Calculated properties

[VO(C6H6O7)(OH)(H2O)] in aqueous solution (distorted octahedral, singlet, ligand bound by 1 alcohol O and 2 carboxyl O, protonated at carboxyl O ×2; ligand, in any protonation state: citrate) was studied in ωB97M-V/SMD//B3LYP-D4 with no outer waters, where its Wiberg bond index (WBI) of the V–O(alcohol) bond to the ligand equals 0.86, its Wiberg bond order, V–carboxyl O (minimum) equals 0.09, its highest Wiberg bond index for coordination of the ligand's carboxyl oxygen to vanadium equals 0.47, its WBI(V–O_oxo) equals 2.06, its vanadium–hydroxo Wiberg bond order (WBO) equals 0.96 and its Wiberg bond index between vanadium and the aqua ligand equals 0.33.